DFT results

When Y5BS4 [#87] is calculated with r²SCAN, the mean atomic volume is 21.0 Å^3/atom.
When SrRhCuAs2 [#119] is calculated with r²SCAN, the real part ε1 of the complex permittivity for 633 nm light is -4.8 and the imaginary part of the relative permittivity at 633 nm is 8.4.
When Sr2NiPdP2 [#187] is calculated with r²SCAN, the average Bader volume of Sr is 18.4 Å³, the average Bader volume of Ni is 17.8 Å³, the average Bader volume of Pd is 22.4 Å³ and the average Bader volume of P is 24.6 Å³.
When La2Au2Zn3 [C2/m] is calculated with r²SCAN, the plasma frequency ωp is 3.74 eV, the square root of the mean-square Fermi velocity is 4.81 ×10⁵ m/s, the bulk resistivity × electron mean free path is 18.4 ×10⁻¹⁶ Ω m², the minimum plasma energy ħω_p is 3.29 eV, the Drude plasma energy (maximum over directions) is 4.08 eV and the product of bulk resistivity and mean free path (ρ0λ) along the optimal axis is 16.4 ×10⁻¹⁶ Ω m².